Computed values

an O vacancy near the interface of orthorhombic HfO2(100) on amorphous SiO2, 4.4 Å into the amorphous SiO2 from interface 1, at a site bonded to 2 Si | HSE (remark: one site in one model; a metastable level; not converged with the cell's size; this method missed its lab check) | CTL (+2/+1) relative to the o-HfO2 VBM 4.25 eV | depth of the (+2/+1) trap level below the conduction band edge of orthorhombic HfO2 1.78 eV | trap energy E_T − E_V for the +2/+1 transition, with respect to the a-SiO2 valence band 4.74 eV | E_c − E(+2/+1), amorphous SiO2 2.73 eV